Simulation summary

crystal & symmetry & method & result \\
\hline
K$_{2}$TeBr$_{4}$I$_{2}$ & C2/m & GGA-PBEsol & theoretical energy gap 1.71 eV \\
MgCuInS$_{3}$ & Cm & DFT-LDA & conduction-band effective mass 0.10 m_e \\